Crystal & Space group & System & Method & Remark & Result \\
\hline
O-covered Mo(110) (0.50 ML, threefold sites, 2×1) & - & N atom (bonded to 2 N, and to 2 Mo of the surface) of intact adsorbed benzotriazole, adsorbed at a surface density of 0.89 × 10¹⁴ per cm² & RPBE ΔSCF on r²SCAN+rVV10 geometries & not checked against measurements & core-level N 1s binding-energy shift (relative to N bonded to 2 N in gaseous benzotriazole, after adding the adsorbate-free surface's work function) -1.09 eV \\
wurtzite gallium mononitride & P63mc & vacancy–vacancy defect pair (VN–VGa), charge 0, atom: N with 3 Ga at 1.85 to 1.86 Å, 2.1 Å from the defect & r²SCAN ΔSCF & such values missed their lab check & N 1s core-level shift (CLS) referenced to the ideal bulk crystal -1.56 eV; N 1s BE shift due to initial-state effects, relative to the perfect lattice -1.55 eV; core-hole screening component of the nitrogen 1s XPS chemical shift vs. the defect-free crystal -0.01 eV \\
β-trisilicon tetranitride & P63/m & carbon interstitial (C_i), charge +2, atom: N with 1 C at 1.39 Å and 3 Si at 1.85 to 1.96 Å, 1.4 Å from the defect & HSE06 ΔSCF on r²SCAN geometries & such values missed their lab check & nitrogen 1s core-electron binding energy minus its value at the same site in the defect-free lattice 3.54 eV; N 1s core-level shift with respect to the site-averaged pristine bulk value 3.24 eV \\
bare Ru(0001) slab & - & N atom (in C6H18N3Si; bonded to 2 C and Si) of reacted SiH(NMe2)3 (split into C6H18N3Si (on Ru) and H (on Ru)), adsorbed at a surface density of 0.99 × 10¹⁴ per cm² & RPBE ΔSCF on r²SCAN+rVV10 geometries & not checked against measurements; other products may be lower; the hole is probably overscreened in this small cell & ΔBE(N 1s) vs. N bonded to 2 C and Si in SiH(NMe2)3(g) (adsorbate-free surface work function added) -0.39 eV \\